Computed values

With LDA, we obtain for Mg5ZnSe6 (C2/m, monoclinic) (remark: doubtful) a hole effective mass (harmonic mean over directions) of 0.554 m0.